DFT results

| compound | space group | case | method | remark | result |
|---|---|---|---|---|---|
| Ga2AlSbTe3 | Cm | on the lattice of Ga2AlAsTe3 | PET-OMAD-S (machine-learned potential) | without LO-TO splitting | ω_max(Γ) 373 cm-1 |
| rhombohedral CsCP | R3m | - | HSE06 | doubtful | reciprocal of the direction-averaged inverse hole effective mass 2.009 m_0 |
| AlSbO3 | R3m | - | LAK | - | average volume per atom 11.7 Å³ per atom |
| tetragonal Ga₂SiS | I-42d | - | HSE06 | - | density ρ 3.816 g/cm^3; average nearest-neighbor distance ⟨dNN⟩ 2.400 Å; a-axis lattice constant 5.552 Å; c-axis lattice parameter 11.27 Å; average distance between Si and its 4 nearest neighbours 2.384 Å |
| tetragonal CaHN | I4mm | - | TPSS | - | average volume per atom 11.8 Å³ per atom |
| monoclinic Fe₆Co₄NiPt | C2/m | - | r²SCAN | doubtful: it relaxed to a cell whose proportions differ from the given one's by over 8%; without LO-TO splitting | ω_max(Γ) 309 cm-1 |
| tetragonal LaFe₂Ge₂ | I4/mmm | +0.8% uniaxial strain along [100] | PBEsol | - | minimum optical phonon frequency ω_min at the Γ point (imaginary modes negative) 117.0 cm-1 |
| MnCo2Al | Fm-3m | +1.6% biaxial strain in the (001) plane, other dimensions held | HSE12s | doubtful; without LO-TO splitting | ω_max(Γ) 256 cm-1 |
| Li2InAlSeS3 | P1 | +1.6% biaxial strain in the (001) plane | PBEsol | - | minimum optical phonon frequency ω_min at the Γ point (imaginary modes negative) 84.16 cm-1 |
| hexagonal Sc₄InGaN₂ | P-6m2 | - | PET-OMat-S (machine-learned potential) | without LO-TO splitting | ω_max(Γ) 452 cm-1 |
| monoclinic ZnTiF₆ (zinc hexafluorotitanate) | C2/m | - | DD-RSH-CAM | - | theoretical energy gap 11.17 eV |
| As2GaN3 | P3m1 | - | RPA@r2SCAN | - | enthalpy of formation 0.41 eV atom⁻¹ |